compound  system  method  Bader charge of the Ni atom [e]  total Bader charge of the ligands [e]  outward displacement of the Ni atom [Å]  length of the Ni atom's shortest bond to the surface [Å]  number of the Ni atom's remaining bonds to the surface
NiCl<sub>2</sub>(10-14)  top Ni atom (originally bonded to 5 Cl) carrying 2 CO, 1.44 nm² cell  r2SCAN+rVV10  1.11  0.02  0.29  2.38  4